When an O atom (bonded to 2 In and 1 Ga; 3.69 Å from the defect) at interstitial H (charge +1; as a hydroxyl; nearest metals Ga at 2.3 Å, Ga at 2.4 Å, Zn at 2.6 Å, Zn at 2.6 Å and Ga at 2.9 Å) in amorphous-phase InGaZnO₄ is calculated with HSE06 on r2SCAN geometries (remark: such values missed their lab check; a learned potential made the glass), the ¹⁷O quadrupole coupling constant (C_Q) is 5.33 MHz.